| Crystal | Space group | Case | Theory | Calculated band gap Eg [eV] | expt. |
|---|---|---|---|---|---|
| LaIrSi3 | I4mm | -0.75% biaxial strain in the (110) plane | r2SCAN meta-GGA | 0.00 | unstrained LaIrSi3 (I4mm): band gap 0 eV (a metal, no gap) |